- La2Pd6P in R-3m: HISS density of states within about 0.2 eV of the Fermi energy 0.350 states/eV per atom
- CsMgTlTe2 in C2/m: DFT (r2SCAN) bulk modulus K 13 GPa
- Sc3ZnAl2 in P4/mmm, Li atom occupying a Zn lattice site, sublattice concentration 1/4: HISS density of states within about 0.4 eV of the Fermi energy 0.375 states/eV per atom
- Ga7P2Sb5 in Cm, Sn atom occupying a Ga lattice site (site 1 of 7), sublattice concentration 1/21: r2SCAN+D3(BJ) computed E_gap (HOMO-LUMO) 0.000 eV
- Mg2AgInTe4 in I-42m, Cd substituting for In, 1 in 5: DFT (r2SCAN) a-axis length 6.505 Å, c lattice constant 12.81 Å, doped-site bond distance d_avg, averaged over the 4 nearest neighbours 2.827 Å, atomic volume change ΔΩ/Ω_0 -0.154 %
- YPt5Al2 in I4/mmm, (100) facet, film thickness 10.2 Å: hybrid DFT (HSE06) (remark: doubtful: it includes the strain energy of another functional's geometry) γ_surf 1.84 J/m^2
- hexagonal Mn3Sn in P6_3/mmc, Si atom occupying a Sn lattice site, sublattice concentration 1/6: HSE12s density of states within about 0.4 eV of the Fermi energy 0.458 states/eV per atom, spin polarization ratio near the Fermi energy -59.88 %, cell spin magnetic moment 75.31 μB, highest spin magnetic moment among all atomic sites 4.295 μB
- MgCdCu2O4 in Cmmm: DFT (r2SCAN) (remark: doubtful: the cell's symmetry or starting geometry may have kept it from a lower structure) ΔE_f -1.28 eV/atom
- ZrCu2In in Fm-3m, (110) facet, film thickness 6.7 Å: DFT (r2SCAN) work function 4.45 eV
- Ti3Nb13 in Amm2, Hf atom occupying a Nb lattice site (site 2 of 7), 7.69% Hf doping: DFT (r2SCAN) a-axis length 6.624 Å, cell parameter along the b axis 9.302 Å, c lattice constant 9.393 Å, doped-site bond distance d_avg, averaged over the 8 nearest neighbours 2.925 Å, atomic volume change ΔΩ/Ω_0 1.427 %
- MgHf2Ir3 in P4/mmm, (110) surface, 4.4 Å film: MGGAC work function 4.23 eV
- stannite-type Cu2CdSnSe4, P atom occupying a Cu lattice site, sublattice concentration 1/10: hybrid DFT (HSE06) (remark: doubtful: this method may have relaxed the cell to another structure than the given one) computed largest eigenvalue gap in the neighborhood of the Fermi level 0.980 eV, computed E_gap (HOMO-LUMO) 0.980 eV [experiment: undoped Cu2CdSnSe4 (tetragonal, I-42m): band gap 0.89 eV]
- ordered InP0.125As0.875 in Pmm2, Si atom occupying an As lattice site (site 5 of 5), sublattice concentration 1/14: hybrid DFT (HSE06) computed largest eigenvalue gap in the neighborhood of the Fermi level 0.301 eV, computed E_gap (HOMO-LUMO) 0.000 eV
- YNi4As2 in P42/mnm: hybrid DFT (HSE06) (remark: doubtful: it includes the strain energy of another functional's geometry) ΔE_f -0.69 eV/atom
- Rb2PdF3Cl in Amm2, (110) facet, film thickness 7.1 Å: vdW-DF3-opt1 E_vac − E_CBM 3.17 eV
- MgZn2S2Se in Cm, neutral antisite S on the Se sublattice, 36 atoms per supercell: evGW0@r2SCAN computed largest eigenvalue gap in the neighborhood of the Fermi level 3.698 eV, computed E_gap (HOMO-LUMO) 3.698 eV